Zn at the Σ17 (410)[001] symmetric tilt grain boundary in fcc Cu, substitutional solute on the Cu site, 1.26 atoms nm⁻² by PBEsol + Landauer transport (remark: the same calculation in r2SCAN missed its lab check on pure metals' clean boundaries; may not be converged) -> additional specific resistance due to the solute -0.010 fΩ m², AR 0.118 fΩ m², 1 − T̄ (T̄ = mean electron transmission probability) 11.8 %, specific Landauer conductance (per unit area) 1.004 ×10¹⁵ S/m²
Sn at the Σ3 STGB (boundary plane (111), tilt axis [1-10]) in bcc Mo, substitutional solute on the Mo site, 1.45 atoms nm⁻² by LAK + Landauer transport (remark: the same calculation in r2SCAN missed its lab check on pure metals' clean boundaries; may not be converged) -> additional specific resistance due to the solute 0.084 fΩ m², AR 0.891 fΩ m², 1 − T̄ (T̄ = mean electron transmission probability) 50.8 %, specific Landauer conductance (per unit area) 0.5709 ×10¹⁵ S/m²
Mn_Al at the Σ5(310)[001] STGB in NiAl (CsCl structure), solute concentration per unit boundary area: 3.86 nm⁻² by r²SCAN + Landauer transport (remark: this method missed its lab check on pure metals' clean boundaries; what a magnetic solute adds depends strongly on the functional; may not be converged) -> additional specific resistance due to the solute 0.077 fΩ m², AR 0.652 fΩ m², 1 − T̄ (T̄ = mean electron transmission probability) 39.5 %, specific Landauer conductance (per unit area) 0.6057 ×10¹⁵ S/m²
Ag on the Ru site at the Σ3 (112)[1-10] symmetric tilt grain boundary of CsCl-type RuAl, solute concentration per unit boundary area: 4.59 nm⁻² by r²SCAN + Landauer transport (remark: this method missed its lab check on pure metals' clean boundaries; the solute hardly binds there; the solute's site lies off the boundary plane; may not be converged) -> additional specific resistance due to the solute 0.289 fΩ m², AR 0.944 fΩ m², 1 − T̄ (T̄ = mean electron transmission probability) 56.3 %, specific Landauer conductance (per unit area) 0.5969 ×10¹⁵ S/m²
O at the (20-21)[1-210] symmetric tilt grain boundary in hcp Ru, interstitial, 1.39 solute atoms per nm² by PBEsol + Landauer transport (remark: the same calculation in r2SCAN missed its lab check on pure metals' clean boundaries; may not be converged) -> additional specific resistance due to the solute 0.055 fΩ m², AR 0.527 fΩ m², 1 − T̄ (T̄ = mean electron transmission probability) 44.1 %, specific Landauer conductance (per unit area) 0.8355 ×10¹⁵ S/m²
interstitial H at the (101) twin boundary in C54 TiSi2, 1.24 solute atoms per nm², with a the shortest axis and c the longest by LAK + Landauer transport (remark: the same calculation in r2SCAN missed its lab check on pure metals' clean boundaries; the solute hardly binds there; the solute's site lies off the boundary plane; may not be converged) -> additional specific resistance due to the solute 0.103 fΩ m², AR 1.07 fΩ m², 1 − T̄ (T̄ = mean electron transmission probability) 40.9 %, specific Landauer conductance (per unit area) 0.3827 ×10¹⁵ S/m²
Ni on the Sc site at the Σ5 (210)[001] symmetric tilt grain boundary of L1_2 Al3Sc, solute concentration per unit boundary area: 0.89 nm⁻² by r²SCAN + Landauer transport (remark: this method missed its lab check on pure metals' clean boundaries; may not be converged) -> additional specific resistance due to the solute 0.31 fΩ m², AR 1.84 fΩ m², 1 − T̄ (T̄ = mean electron transmission probability) 51.5 %, specific Landauer conductance (per unit area) 0.2793 ×10¹⁵ S/m²
O at the Σ5 (001) twist grain boundary in fcc Rh, substituting for Rh, 2.77 solute atoms per nm² by r²SCAN + Landauer transport (remark: this method missed its lab check on pure metals' clean boundaries; the solute changed the boundary's structure; may not be converged) -> additional specific resistance due to the solute 0.105 fΩ m², AR 0.504 fΩ m², 1 − T̄ (T̄ = mean electron transmission probability) 54.5 %, specific Landauer conductance (per unit area) 1.083 ×10¹⁵ S/m²